Calculated properties

Al2Pt4ScY [P-6m2, hexagonal]
functional: DFT-PBEsol
bulk modulus B0: 152 GPa

Li4AgAu3O4 [C2/m]
functional: SevenNet-l3i5 (machine-learned potential)
bulk modulus B0: 65 GPa

CaAlF6 [Fm-3m]
functional: DFT-HSE06
bulk modulus B0: 59 GPa

Sb3GaSe2S2Te2 [Cm]
functional: r²SCAN+D3(BJ)
bulk modulus B0: 29 GPa

AlCuPt2 [I4/mmm, tetragonal]
functional: DFT-r2SCAN
bulk modulus B0: 220 GPa

PtKRbF6 [P312, trigonal]
functional: DFT-PBEsol
bulk modulus B0: 17 GPa

PdNi3Si8 [Pm-3m, cubic]
functional: DFT-r2SCAN
bulk modulus B0: 152 GPa

Zn3MgLi4As4 [P-43m, cubic]
functional: DFT-PBEsol
bulk modulus B0: 57 GPa